With DFT-r2SCAN, we obtain for the Zn–H complex (Zn_In–Hᵢ) in bixbyite In₂O₃ (on the In site with 6 O neighbours at a mean 2.19 Å, net spin 1 μB at charge +1 and 0 μB at charge 0, in a metastable form at charge +1) (remark: the host also self-traps holes; such energies were too low in their lab check) a vertical photoionization energy for hole emission from charge state +1 of 0.55 eV.

Calculations on the Ge–H complex (Ge_Si–Hᵢ) in β-Si₃N₄ (net spin 1 μB at charge -2 and 0 μB at charge -3, in a metastable form at charge -2) with DFT-r2SCAN (remark: it has rearranged away from the named sites; one charge is never the lowest (negative U); the pair isn't bound at some charges; such energies were too low in their lab check) yield a Franck-Condon photoionization energy for electron release from charge -3 of 2.40 eV and a vertical luminescence energy for valence-band hole capture, initial defect charge -3 of 2.59 eV.

With HISS, we obtain for the W–H complex (W_Hf–Hᵢ) in monoclinic HfO₂ in P2₁/c (net spin 2 μB at charge +1 and 1 μB at charge 0, in a metastable form at charge +1) (remark: such values missed their lab check) a Franck-Condon photoionization energy for electron release from charge 0 of 5.78 eV.

Calculations on Zr-site Pt (PtZr) in m-ZrO₂ (net spin 1 μB at charge +1 and 0 μB at charge 0) with DFT-HSE06 (remark: the host also self-traps holes; such energies were too low in their lab check) yield a vertical photoionization energy for hole emission from charge state +1 of 1.89 eV.

With DFT-HSE06, we obtain for Ge on Si's site next to interstitial N in diamond cubic Si in Fd-3m (net spin 1 μB at charge 0 and 0 μB at charge -1, in a metastable form at charge -1) (remark: such energies were too low in their lab check) a Franck-Condon photoionization energy for electron release from charge -1 of 0.34 eV and a vertical luminescence energy for valence-band hole capture, initial defect charge -1 of 0.80 eV.

Calculations on Mg on Hf's site next to interstitial H in HfZrO4 in Pc (net spin 1 μB at charge +2 and 0 μB at charge +1, in a metastable form at charge +1) with HISS (remark: the host also self-traps holes; such values missed their lab check) yield a vertical photoionization energy for hole emission from charge state +2 of 2.61 eV.